Task: estimate the r2SCAN, of the electrons alone, at long wavelengths result for Sr₂ZrGeO₆ (R-3, no. 148).
Answer: RI 2.025 and optical birefringence 0.008

Q: What does PBEsol, on the structure from r2SCAN, of the electrons alone, at long wavelengths give for GdSn₂₂SbO₄₈ (Cmm2, no. 35)?
A: The RI is 2.162 and the optical birefringence is 0.078.